We ran r²SCAN+rVV10 on 2H-WTe2 (P6_3/mmc) and found that its density is 9.46 g/cm³, its energy above competing phases is 30 meV/atom and its cohesive energy is 4.55 eV/atom. Experimentally, WTe2 (orthorhombic, Pmn21) has a density of 9.43 g/cm³ (298 K).
When YScAl2C2O2 (R-3m) is calculated with DFT-r2SCAN, the density is 4.04 g/cm³, the energy above competing phases is 21 meV/atom and the cohesive energy is 6.42 eV/atom.
We ran DFT-r2SCAN on AgAl8 (P-3m1) and found that its density is 3.72 g/cm³, its energy above competing phases is 5 meV/atom, its cohesive energy is 3.52 eV/atom and its states at Fermi level is 0.31 per eV per atom.
When D019 MoIr3 is calculated with DFT-r2SCAN, the density is 19.42 g/cm³, the energy above competing phases is -68 meV/atom, the cohesive energy is 7.11 eV/atom and the states at Fermi level is 0.53 per eV per atom.
We ran r²SCAN+U on InCr(BO3)2 (R-3) and found that its density is 4.94 g/cm³ and its energy above competing phases is -1 meV/atom.
When MnSiO3 clinopyroxene is calculated with r²SCAN+U, the density is 3.78 g/cm³ and the energy above competing phases is -1 meV/atom. When it is measured, the density is 3.819 g/cm³ (primitive clinopyroxene).
When SrZn2Sb2 (P-3m1) is calculated with DFT-PBEsol, the density is 5.81 g/cm³, the energy above competing phases is 0 meV/atom and the states at Fermi level is 0.04 per eV per atom.
When Ni2Pt7 (P-31m) is calculated with DFT-r2SCAN, the density is 18.78 g/cm³, the energy above competing phases is -7 meV/atom, the cohesive energy is 5.52 eV/atom and the states at Fermi level is 0.65 per eV per atom.
We ran r²SCAN+rVV10 on AgTe2 (Pa-3) and found that its density is 7.15 g/cm³, its energy above competing phases is 10 meV/atom, its cohesive energy is 2.76 eV/atom and its states at Fermi level is 0.59 per eV per atom.
When defect chalcopyrite ZnGa2Se4 is calculated with r²SCAN+rVV10, the density is 5.21 g/cm³, the energy above competing phases is -28 meV/atom and the cohesive energy is 3.41 eV/atom. When ZnGa2Se4 (I-4) is measured, the density is 5.21 g/cm³ (defect chalcopyrite, structure uncertain).
We ran vdW-DF-cx on Ga2TeS (P3m1) and found that its density is 4.02 g/cm³ and its energy above competing phases is 212 meV/atom.
When La3AlC3 (Pmma) is calculated with DFT-r2SCAN, the density is 5.18 g/cm³, the energy above competing phases is -14 meV/atom, the cohesive energy is 5.83 eV/atom and the states at Fermi level is 0.48 per eV per atom.
When VFe6Ge (R-3m) is calculated with DFT-r2SCAN, the density is 7.89 g/cm³, the energy above competing phases is 29 meV/atom, the cohesive energy is 4.65 eV/atom and the states at Fermi level is 0.56 per eV per atom.
When Y4Te3Se2S2 (C2/m) is calculated with r²SCAN+rVV10, the density is 5.08 g/cm³, the energy above competing phases is 13 meV/atom and the cohesive energy is 5.22 eV/atom.
We ran r²SCAN+rVV10 on Cd2PCl2 (P2_1/c) and found that its density is 4.56 g/cm³, its energy above competing phases is 5 meV/atom and its cohesive energy is 2.70 eV/atom.
We ran DFT-PBEsol on Bi5Cu4S10 (C2/m) and found that its density is 6.73 g/cm³ and its states at Fermi level is 0.36 per eV per atom. Measurements on it find a density of 6.39 g/cm³ (single crystal, X-ray density, X-ray diffraction).